First-principles data

surface-bound cyclohexa-1,3-diene on the (321) facet of Mo, chd: 1,3-cyclohexadiene / rev-vdW-DF2 (remark: this method missed its lab check on binding energies) / adsorption free energy in the harmonic approximation at 200 °C and 10 Pa -1.66 eV / adsorption free energy in the harmonic approximation at 300 °C and 10 Pa -1.39 eV / adsorption free energy in the harmonic approximation at 400 °C and 10 Pa -1.12 eV